Computed values

[optB88-vdW//r²SCAN+rVV10] amorphous Al2O3 with 7.2 OH/nm², reaction pyrrole → NC4H4* + H* (by N-H scission), slab cell with a surface area of 1.11 nm² (remark: r2SCAN+rVV10 missed its lab check on barriers; includes a surface proton's move; one patch of a glass that a learned potential made; the slab has a lower form): Ea from the adsorbed state = 1.46 eV
[r²SCAN on HSE06 geometries] InGaZnO4 (IGZO) [P2/m], Li dopant on a Zn site complexed with a F dopant on an O site, Ga and Zn ordered in rows, charge +1, spin 1/2, on the O site with 3 In and 1 Zn at a mean 2.12 Å, about Cs symmetry, nucleus: Zn with 4 O at 1.93 to 1.98 Å, 2.53 Å from the atom with the most spin: ⁶⁷Zn electric quadrupole coupling e²qQ/h = -7.61 MHz, net spin within the atom's Voronoi cell = 0.027 electrons
[HSE06 (relaxed in HSE06) + transition-state theory with r²SCAN prefactors] hydrogen interstitial (H_i) in a-In-Ga-Zn-O with In:Ga:Zn = 2:1:3, sample #4, 162 atoms (remark: a learned potential made the glass; the activation energy is too high, to judge by measurements): activation energy of diffusion for the defect in the +1 charge state, 100–400 °C = 1.23 eV, log10 of the frequency factor D0 for diffusion in cm²/s, charge +1, 100–400 °C = -1.4
[ωB97X-D3(BJ)] gaseous GeCl2I2, name: dichlorodiiodogermane: Hirshfeld charge on Ge = 0.31 e, Hirshfeld charge on each Cl atom = -0.12 e, Hirshfeld charge on each I atom = -0.03 e
[transition-state theory on r²SCAN+rVV10] a-Si3N4 slab terminated by NH2 (4.3 nm⁻²) and NH (4.3 nm⁻²), reaction N-[C3H7Cl2Si]* + Ru(EtCp)2 → N-Ru(EtCp)* + [C3H7Cl2Si]EtCp (Ru(EtCp)2 = bis(ethylcyclopentadienyl)ruthenium) at a full inhibitor layer of trichloro(propyl)silane (bound by Si(nPr)Cl3 + H* → SiC3H7Cl2* + HCl; 2.6 per nm²), less one molecule per cell,, 1.16 nm² supercell, gas pressure 10 Pa (remark: not checked against measurements; a spectator ligand has slipped on or left its metal; from a constrained structure, not a true saddle; its edge-sharing tetrahedra may be unusually reactive; one patch of a glass that a learned potential made; the slab has a lower form; with estimated vibrations): log10(A / s⁻¹) for the reaction from the adsorbed state at 250 °C = 12.9, common logarithm of the forward reaction rate coefficient (per second, from the adsorbed state) at 250 °C = -22.7
[LAK on r²SCAN geometries] a-InZnO (In:Zn = 2:1), In atom (bonded to 6 O; 3.75 Å from the defect) at an O vacancy holding one H (charge +1; as H on metal; the missing O was bonded to 2 In and 2 Zn; nearest metals In at 2.1 Å, Zn at 2.2 Å, Zn at 2.6 Å, In at 2.6 Å and Zn at 3.3 Å) (remark: such values missed their lab check, which had only other elements; a learned potential made the glass): ¹¹⁵In nuclear quadrupole coupling constant (C_Q) = -230 MHz
[r2SCAN meta-GGA] a-GaZnO (Ga:Zn = 1:2), H atom (neighbours Ga at 1.55 Å (which has 3 O); nearest O at 2.74 and 2.85 Å) at an O vacancy holding one H (charge 0; as H on metal; the missing O was bonded to 2 Ga and 2 Zn; nearest metals Ga at 1.8 Å, Zn at 2.6 Å, Zn at 2.8 Å, Zn at 3.3 Å and Ga at 3.4 Å) (remark: not checked against measurements; a learned potential made the glass; this form is never the stable one in HSE06): A_iso(¹H) = 6.3 MHz, smallest-magnitude principal value of the ¹H hyperfine tensor = 4.5 MHz, ¹H HFCC (intermediate-magnitude principal component) = 5.1 MHz, principal value of A(¹H) with the largest magnitude = 9.3 MHz
[r²SCAN+rVV10] Si(100)-(2×1), with one H on each dimer atom, etch step (*Si)2(*SiH)SiF + HF(g) → (*Si)2SiF2 + *SiH2 (HF breaking the Si-Si dimer bond; doped with P; P in place of a subsurface Si, two bonds from the site), 1.18 nm² cell (remark: a state is metallic, and so sensitive to the k-mesh; for very heavy doping, and the dopant's effect is uncertain by about 0.1 eV): μ⊥(products adsorbed) − μ⊥(initial surface) per cell, positive toward the vacuum = 0.00 e Å
[r²SCAN+rVV10] hydroxylated α-cristobalite SiO2(101) (4.9 OH/nm², single silanols), etch step (*O)3SiF + CF2(g) → (*O)2SiF-CF2-*O (CF2 inserting into the Si-O back bond), 1.63 nm² slab model: energy of the highest occupied state of the initial slab, referenced to vacuum = -8.21 eV, energy of the lowest unoccupied state of the initial slab, referenced to vacuum = -1.53 eV, change in outward dipole moment per cell from the initial surface to the transition state = 0.01 e Å
[PBEsol ΔSCF on r²SCAN+rVV10 geometries] Cu(111) (clean surface), C atom (bonded to H, N and 2 C; one of 2 alike) of intact adsorbed SiH3(NiPr2), surface concentration Γ = 1.14 nm⁻² (remark: not checked against measurements; at best metastable, as a reacted form is lower; the hole is probably overscreened in this small cell): core-level C 1s binding-energy shift (relative to C bonded to H, N and 2 C in gaseous SiH3(NiPr2), after adding the adsorbate-free surface's work function) = -0.89 eV
[HSE06 on r²SCAN geometries] non-crystalline In–Ga–Zn oxide with [In]:[Ga]:[Zn] = 3:1:2, Ga atom (bonded to 5 O; 2.85 Å from the defect) at interstitial H (charge -1; as a hydroxyl; nearest metals Zn at 2.5 Å, Ga at 2.9 Å, In at 2.9 Å, Ga at 2.9 Å and In at 3.0 Å) (remark: such values missed their lab check; a learned potential made the glass; it may ionize in a larger cell; metals trap two of the electrons, and in HSE06 such forms are almost never as stable as charge +1): nuclear quadrupole coupling constant C_Q of ⁷¹Ga = -27.6 MHz
[r²SCAN + transition-state theory with a kT/h prefactor] an O vacancy near the interface of monoclinic HfO2(001) on amorphous SiO2, 0.2 Å into the monoclinic HfO2 from interface 1, total charge +1, reaction: H in the O vacancy → the vacancy + H on a nearby anion (remark: one path at one site in one model; a route with other bond changes is lower; not checked against measurements): log10(kf/s⁻¹) with zero-point energy correction at 125 °C = -14.0, log10(kf/s⁻¹) with zero-point energy correction at 400 °C = -2.7, decadic logarithm of the ZPVE-corrected rate constant of the reverse reaction in s⁻¹ at 125 °C = 7.4, decadic logarithm of the ZPVE-corrected rate constant of the reverse reaction in s⁻¹ at 400 °C = 9.9
[ωB97M-V//ωB97X-D3(BJ)] gas-phase dissociation Si(OMe)3(OtBu)⁺ → Si(OMe)3⁺ + OtBu (remark: not checked against measurements): dissociation energy at 0 K = 2.26 eV
[DFT (PBEsol)] Rh2Si [Pnma], Si lattice sites left vacant at random, Si-site fraction 19%, overall site fraction 6.2/100 (remark: the perfect host distorts too): typical Si–Si nearest-neighbor distance = 3.31 Å, typical nearest-neighbor distance from Si to Rh = 2.39 Å, typical Rh–Rh nearest-neighbor distance = 2.69 Å
[DD-RSH-CAM] magnesium aluminate spinel [Fd-3m], Na dopant on a Mg site (remark: a lower state may be missing; this method missed its lab check on levels): emission FWHM at room temperature for electron capture in charge state 0 = 0.89 eV
[ωB97X-D3(BJ)] gaseous GaH(NH3)⁺, doublet, cation of: amminehydridogallium: ZPE = 1.198 eV, lowest harmonic frequency = 75 cm^-1, highest harmonic frequency ω_max = 3556 cm^-1